Computed values

## Pd in Fm-3m, N trapped at a vacancy, N next to 5 Pd
r²SCAN results
remark: not checked against measurements; run without spin, though r2SCAN would give the crystal moments
Eb of interstitial N to the vacancy (no ZPE, Eb > 0 for attraction): 0.34 eV
vacancy trapping energy of interstitial nitrogen with zero-point correction (positive when trapping is favorable): 0.35 eV

## Nb in No. 229, N–vacancy complex, nearest neighbors of N: 6 Nb
r²SCAN results
remark: not checked against measurements
Eb of interstitial N to the vacancy (no ZPE, Eb > 0 for attraction): 0.29 eV
vacancy trapping energy of interstitial nitrogen with zero-point correction (positive when trapping is favorable): 0.29 eV

## AuAl2 intermetallic in No. 225, V_Au–N complex, nearest neighbors of N: 4 Al
PBEsol on rescaled r2SCAN geometries results
remark: not checked against measurements
Eb of interstitial N to the vacancy (no ZPE, Eb > 0 for attraction): 2.21 eV
zero-point-corrected vacancy binding energy E_bind of interstitial N (ZPE from r2SCAN, positive when binding is favorable): 2.21 eV

## Cu in No. 225, N–vacancy complex, nearest neighbors of N: 5 Cu
r2SCAN+rVV10 on rescaled r2SCAN geometries results
remark: not checked against measurements
Eb of interstitial N to the vacancy (no ZPE, Eb > 0 for attraction): 0.40 eV
zero-point-corrected vacancy binding energy E_bind of interstitial N (ZPE from r2SCAN, positive when binding is favorable): 0.41 eV

## RhSi (rhodium silicide) in No. 62, V_Rh–N complex, N coordinated by 3 Si and 1 Rh
PBEsol on rescaled r2SCAN geometries results
remark: not checked against measurements
Eb of interstitial N to the vacancy (no ZPE, Eb > 0 for attraction): 2.08 eV
zero-point-corrected vacancy binding energy E_bind of interstitial N (ZPE from r2SCAN, positive when binding is favorable): 2.09 eV

## CuAl2 intermetallic in No. 140, V_Cu–N complex, nearest neighbors of N: 4 Al
PBEsol on rescaled r2SCAN geometries results
remark: not checked against measurements
Eb of interstitial N to the vacancy (no ZPE, Eb > 0 for attraction): 0.21 eV
zero-point-corrected vacancy binding energy E_bind of interstitial N (ZPE from r2SCAN, positive when binding is favorable): 0.21 eV

## Al3Sc intermetallic in No. 221, V_Sc–N complex, N coordinated by 4 Al and 1 Sc
r²SCAN results
remark: not checked against measurements
Eb of interstitial N to the vacancy (no ZPE, Eb > 0 for attraction): 0.28 eV
vacancy trapping energy of interstitial nitrogen with zero-point correction (positive when trapping is favorable): 0.27 eV

## Co in No. 225, N–vacancy complex, ferromagnetic state, N–Co coordination number 5
PBEsol on rescaled RPBE geometries results
remark: not checked against measurements
Eb of interstitial N to the vacancy (no ZPE, Eb > 0 for attraction): 0.42 eV
Eb(N–vacancy) for interstitial N (positive = attractive, incl. RPBE ZPE): 0.42 eV